Calculated properties

Calculations on monoclinic O4SiSn (P2_1, monoclinic) with r2SCAN+D3(BJ) yield a calculated smallest direct gap of 3.751 eV.

With HSE06@PBE, we obtain for MgCdAl4O8 (F-43m) (+3% biaxial strain in the (001) plane) a calculated smallest direct gap of 4.850 eV.

With WC, we obtain for MnFe2 (C2/m) a magnetic moment of 0.0 μB/atom.

Calculations on rhombohedral scandium chloride (R-3, rhombohedral) with GW (G0W0@PBE) yield a calculated band gap of 6.5 eV.

Calculations on W2SeTe3 (P3m1) (-2.4% uniaxial strain along [11-20]) with DFT-LDA yield an energy relative to the unstrained cell of 6.969 meV/atom and a uniaxial stress, positive in tension of -4.211 GPa.

Calculations on NbN (Fm-3m) with vdW-DF-C09 yield a density of states within about 0.2 eV of the Fermi level of 0.492 states/eV per atom.

With GGA-PBEsol, we obtain for a free-standing 2D crystal of CrGe2MoTe6 (biaxial strain ε∥ = +2%) a magnetic moment of 0.6 μB/atom.

With r2SCAN+D3(BJ), we obtain for trigonal S3SeWZr (P3m1, trigonal) ((0001) biaxial strain, ε = -1.2%) a strain normal to the (0001) plane of 0.411 %.